Simulation summary

[NiF(H2O)5]⁺ dissolved in water, oct., spin mult. 3 / ωB97M-V/SMD//B3LYP-D4 with no outer waters / Ni–F Wiberg bond index: 0.22 / WBI_min(Ni–OH2): 0.15 / max. WBI(Ni–OH2): 0.16